First-principles data

Formula	Symmetry	System	Method	Remark	Result
AlF3	-	recoiling F atom, α-AlF3 structure, bonded to 2 Al, 176-atom cell at 0 K, kicked about 3° off [10-10], 49° from pointing at a bonded neighbour, on a line that passes 0.3 Å from the F atom 5.0 Å ahead	r2SCAN molecular dynamics	not checked against measurements; from the kinematics of one head-on collision with a free atom	threshold H ion energy for any lasting displacement damage 148 eV; threshold He ion energy for any lasting displacement damage 49.4 eV; threshold B ion energy for any lasting displacement damage 30.7 eV; threshold F ion energy for any lasting displacement damage 28.4 eV; threshold Ar ion energy for any lasting displacement damage 32.5 eV; threshold As ion energy for any lasting displacement damage 44.0 eV
F-terminated Ge(110) (one F per surface Ge atom)	-	etch step (*Ge)GeF3 + *Ge-F → *Ge + *Ge + GeF4(g) (GeF4 leaving, with a neighbour's F; once the site has reacted with 2 F2), 1.36 nm² cell	r2SCAN+rVV10	its k-points omit Γ, so the gap may be too wide	highest occupied level of the slab relative to the vacuum level before reaction -7.70 eV; energy of the lowest unoccupied state of the initial slab, referenced to vacuum -5.70 eV
monoclinic HfO2	-	aluminum–copper defect pair (Al_Hf–Cu_i), charge -1, spin 1/2, about C1 symmetry, nucleus: O with 1 Al at 1.89 Å, 1 Cu at 1.95 Å and 2 Hf at 2.12 to 2.16 Å, 1.95 Å from the atom with the most spin	DD-PBE0 on HSE06 geometries	this charge is never the stable one; the sign means little, as η is near 1	electric quadrupole interaction constant eQV_zz/h of O-17 -1.90 MHz
Ia-3 phase of In2O3 with sulfur incorporated at 2.08% of its oxygen sites (9.5×10²⁰ dopants per cm³)	-	periodic array of neutral dopants, at the undoped r2SCAN lattice, no spin-orbit coupling	LAK on r2SCAN geometries	not checked against measurements	calculated average energy of the dopant-induced band in the gap above E_v 0.32 eV; calculated low-energy edge of the impurity band in the forbidden gap, measured from the VB top 0.21 eV; calculated in-gap impurity band top (VBM = 0) 0.43 eV; fractional occupancy f of the in-gap impurity band 100 %; weight of the in-gap impurity states on the S site 22 %; proportion of the impurity-induced gap states on the sulfur atom's nearest neighbours 7 %
Mo3Si	Pm-3n	N trapped at a vacancy of Si	RPBE on rescaled r2SCAN geometries	not checked against measurements	base-10 logarithm of the number of vacancies per host atom needed to bind half of the nitrogen atoms at 100 °C -29.4; base-10 logarithm of the number of vacancies per host atom needed to bind half of the nitrogen atoms at 400 °C -16.5; base-10 logarithm of the number of vacancies per host atom needed to bind half of the nitrogen atoms at 800 °C -10.5
rutile TiO2	P42/mnm	Pt on Ti's site, net spin 0 μB at charge 0 and 1 μB at charge -1	HISS	depends on the cell's size; such values missed their lab check	vertical defect-to-conduction-band transition energy, initial charge -1 1.83 eV
(10-10) surface of wurtzite (P63mc) ZnO	-	with water at a chemical potential of -1.0 eV from a free molecule's energy at 0 K, lowest termination found	r2SCAN+rVV10	not checked against measurements	water uptake per unit area 6.0 H2O per nm²
the reaction Sc(N(CH3)2)2* + H* → Sc(N(CH3)2)* + HN(CH3)2* on Sc/Si-terminated ScSi(010) (axes c < a < b)	-	-	harmonic transition-state theory on r2SCAN+rVV10//rev-vdW-DF2	the same calculation in rev-vdW-DF2 missed its lab check on barriers; the saddle is only one stage's, and another may be higher; a lower minimum lies just before the saddle; DFT didn't follow the whole path	200 °C forward rate constant per site at unit coverages, log10(k/s⁻¹) -4.0; 300 °C forward rate constant per site at unit coverages, log10(k/s⁻¹) -0.7; 400 °C forward rate constant per site at unit coverages, log10(k/s⁻¹) 1.6